Calculated properties

Compound & Space group & System & Theory & Result \\
\hline
Pb3Cd3S2Se4 & No. 164 & - & OFR2 & energy of formation -0.62 eV/atom \\
La6Sn3O2 & No. 139 & +0.8% (001) biaxial strain & r2SCAN & volume 29.5 Å³/atom \\